Simulation summary

We ran DD-PBE0 on HSE06 geometries on Hg(Al) in w-AlN (charge 0, spin 1/2, about C3v symmetry, nucleus: N with 3 Al at 1.83 to 1.87 Å and 1 Hg at 2.16 Å, 3.54 Å from the atom with the most spin, mean of 3 alike) and found that its ¹⁴N Fermi contact hyperfine constant is 0.83 MHz, its dipolar hyperfine coupling T of ¹⁴N (A∥ = A_iso + 2T) is 3.23 MHz, its ¹⁴N nuclear quadrupole coupling constant is 2.06 MHz and its spin-up minus spin-down electron count in the atom's Voronoi cell is 0.059 electrons.